First-principles data

At the GGA-PBEsol level, SnGe4Si in I-4m2 shows a volume of 24.2 Å3/atom. According to HSE, HfSc5Ru4Ni2 in I4/mmm has a ΔH_f of -0.77 eV/atom. At the LAK level, a neutral O vacancy (next to 3 Pd) in a sheet of Pd2GeO6 (27-atom cell, from the pure elements) (remark: doubtful: it includes the strain energy of another functional's geometry) shows a ΔE_f of 1.59 eV. At the GGA-PBEsol level, a Mn atom occupying a Ni lattice site in PtNi3 in P63/mmc (site fraction 1/18) shows a substitution energy of -0.49 eV. According to HSE, PdNi2Ge2Si in P4mm has a calculated energy gap of 0.00 eV. At the GGA-PBEsol level, W substituting for Nb in HfNb2C2 in C2/m (1 in 14) shows a mean density of states in a window of roughly ±0.4 eV centred on E_F of 0.316 states/eV per atom. According to LAK, the (001) surface of Na3Ca2BiO6 in Fddd (10.0 Å film) has an IP of 4.47 eV. According to r²SCAN+rVV10, CuHg2BS4 in I-4 has a ΔH_f of -0.38 eV/atom. According to r²SCAN, Mg6Bi2N(111) in Fm-3m (10.4 Å thick film) has an average nearest-neighbor distance of 2.409 Å, a z_max − z_min of the slab's atomic positions of 8.145 Å and a shortest interatomic distance d_min of 2.171 Å. According to AM05, Te substituting for S (site 4 of 4) in MgPb6S7 in P-1 (1 in 14) (remark: doubtful: it includes the strain energy of another functional's geometry) has a substitution energy of 0.70 eV. At the r²SCAN level, LaAgCuGe2(100) in I-4m2 (8.5 Å thick film) shows a mean density of states in a window of roughly ±0.2 eV centred on E_F of 0.474 states/eV per atom. At the MACE-MPA-0+D3(BJ) (machine-learned potential) level, Mg2GeO4(001) in Fddd (10.8 Å thick film) shows an E_surf of 1.35 J m-2. At the GGA-PBEsol level, Au2Ag7(10-10) in P-62m (6.9 Å thick film) (remark: doubtful) shows a workfunction of 4.81 eV. At the LDA level, L12 TaIr3 in Pm-3m shows a mean density of states in a window of roughly ±0.4 eV centred on E_F of 0.427 states/eV per atom. According to HISS, the (010) surface of Ge5Si3C2 in Imm2 (5.4 Å film) has a calculated energy gap of 0.00 eV. At the MACE-MPA-0 (machine-learned potential) level, Co3Zn2Ge2 in R-3m shows a compression modulus of 161 GPa. At the PET-OMAD-S (machine-learned potential) level, Y2PtAs2 in P63mc shows a volume of 21.5 Å3/atom. According to LDA, In3AlAs4 in P-4m2 has a calculated energy of the lowest unoccupied state relative to the highest occupied state of 0.000 eV. At the r²SCAN-L level, Hg substituting for Al in NbWAlC in P-3m1 (1 in 8) shows a mean density of states in a window of roughly ±0.4 eV centred on E_F of 0.426 states/eV per atom. According to AM05, a neutral missing W atom (site 1 of 2) in TaW2CrN4 in P1 (32 atoms per supercell) has a mean density of states in a window of roughly ±0.4 eV centred on E_F of 0.426 states/eV per atom, a spin polarization around the Fermi energy of 6.44 %, a total magnetic moment per cell of 0.621 μ_B and a largest on-site spin moment of 1.672 μ_B. At the r²SCAN level, V2S3(11-20) in R-3c (11.2 Å thick film) (remark: doubtful: the cells may be in different spin or electronic states, so their differences needn't come from the stated change) shows an E_surf of 0.05 J m-2. At the GGA-PBEsol level, Zn substituting for Mo in MoAl5 in R-3c (25% Zn) shows a mean density of states in a window of roughly ±0.4 eV centred on E_F of 0.370 states/eV per atom. According to LDA, a N atom occupying a S lattice site (next to 3 Cu and 1 Ge) in Cu2GeS3 in Imm2 (site fraction 1/15) (remark: doubtful: it includes the strain energy of another functional's geometry) has a substitution energy of 1.48 eV. According to GGA-PBEsol, the (110) surface of Zr3RuO in Cmcm (12.6 Å film) has a mean density of states in a window of roughly ±0.2 eV centred on E_F of 0.786 states/eV per atom.